Calculated properties

formula; space group; system; method; remark; formation energy [eV]
ordered Hf0.75Ti0.25S1.75Se0.25; No. 8; neutral S-site vacancy (site 3 of 7), 36 atoms per supercell, pure elements as reference; r2SCAN+rVV10; doubtful: it includes the strain energy of another functional's geometry; 3.53
As1 B4 P3; No. 156; neutral B-site vacancy (site 3 of 4), 32 atoms per supercell, pure elements as reference; LDA; doubtful: it includes the strain energy of another functional's geometry; 2.23
double perovskite LiLa2MoO6; -; neutral Mo-site vacancy, 40 atoms per supercell, pure elements as reference; PBEsol; -; 6.37
Cu3 S4 Ti1; No. 121; neutral S-site vacancy, 32 atoms per supercell, pure elements as reference; LDA; doubtful: it includes the strain energy of another functional's geometry; 2.35